{"formula": "low-density a-InGaZnO4 (ρ = 5.53 g/cm³)", "case": "In atom (neighbours O at 2.10, 2.11 and 2.13 Å; nearest metal Zn at 3.08 Å; 2.24 Å from the defect) with the most spin in its sphere at an O vacancy holding one H (charge 0; as H on metal; the missing O was bonded to 1 In, 1 Ga and 2 Zn; nearest metals Ga at 1.9 Å, Zn at 2.0 Å, In at 2.2 Å, Zn at 2.7 Å and Ga at 3.5 Å)", "xc": "LAK on r2SCAN geometries", "remark": "a learned potential made the glass; it may ionize in a larger cell; this form is never the stable one in HSE06", "l = 0 component of the spin population in the atom's PAW augmentation sphere [electrons]": 0.218, "atomic p spin population (PAW sphere) [electrons]": 0.090, "local d spin magnetization in the PAW sphere [electrons]": -0.008}